SiH$_{2}$N(CH$_{3}$)$_{2}$(ads) → N(CH$_{3}$)$_{2}$(ads) + SiH$_{2}$(ads) on Mo(321) by r²SCAN+rVV10//rev-vdW-DF2 (remark: the same calculation in rev-vdW-DF2 missed its lab check) -> energy barrier for the surface reaction from the adsorbed initial state 0.40 eV
CHOH(ads) → CH(ads) + OH(ads) on Ru(0001) by optB88-vdW//rev-vdW-DF2 (remark: the same calculation in rev-vdW-DF2 missed its lab check) -> energy barrier for the surface reaction from the adsorbed initial state 0.33 eV